compound, system, theory, remark, mean bond length of F bound to 1 cation (at the surface) [Å], mean Bader charge of F bound to 1 cation (at the surface) [e], mean bond length of O bound to 4 cations (at the surface) [Å], mean Bader charge of O bound to 4 cations (at the surface) [e], mean bond length of OH bound to 2 cations (at the surface) [Å], mean Bader charge of OH bound to 2 cations (at the surface) [e]
a free-standing (010) film of 6 cation layers cut from polar orthorhombic (Pca21) Hf0.5Zr0.5O2, "polar axis c, Hf and Zr in alternate planes, with 2 HF taken up on each face per 27 Å² cell", r2SCAN+rVV10, not checked against measurements, 1.93, -0.71, 2.17, -1.34, 2.15, -0.66